Calculated properties

- Nb6NiAu (Pm-3): HISS+SOC calculated energy gap 0.00 eV
- Ca6W2N6O (R-3), at 6 GPa: DD-r2SCANH calculated energy gap 2.36 eV